Computed values

According to WC, NiSi2 in No. 225 (+2% biaxial strain in the (111) plane, other dimensions held) has an average DOS within approximately ±0.2 eV of the Fermi level of 0.319 states/eV per atom and a ⟨v_F⟩ of 6.832 10⁵ m/s.